Simulation summary

r2SCAN+rVV10 predicts that B-doped wurtzite Al0.67Sc0.33N with B on 16.7% of cation sites (zero pressure, one Al24Sc16B8N48 SQS) (remark: this method missed its lab check) has a high-frequency dielectric constant perpendicular to the c axis of 5.30 and an εzz^∞ (z ∥ c) of 5.40. DFT (LDA) predicts that Zn-Ti co-doped wurtzite AlN with 16.7% Zn and 16.7% Ti on the cation sites (film orientation (0001), +1% biaxial strain, Al32Zn8Ti8N48 simulation cell, one quasi-random structure) (remark: the same calculation in r2SCAN+rVV10 missed its lab check) has a high-frequency dielectric constant perpendicular to the c axis of 5.75 and an εzz^∞ (z ∥ c) of 6.15.